DFT results

Formula	System	Functional	Remark	Phonon thermal conductivity at 300 K with mean free paths limited to 20 nm by boundary scattering [W/mK]	Phonon thermal conductivity at 300 K with mean free paths limited to 100 nm by boundary scattering [W/mK]	Phonon thermal conductivity at 300 K with mean free paths limited to 1000 nm by boundary scattering [W/mK]
3C-silicon carbide	Fe_Si defect, charge state +1, 1 unpaired electron, free-carrier scattering neglected, defect concentration 1 × 10²⁰ cm⁻³	HSE06 (partly with r²SCAN force constants) + T-matrix and Boltzmann transport	the same calculation in r2SCAN missed its lab check on dopants that give free carriers; the defect's scattering is probably a little low; leaves out scattering by the defect's spin or reorientation; may not be converged in the phonon mesh; from a small supercell, whose images affect the defect strongly	30.4	67.3	125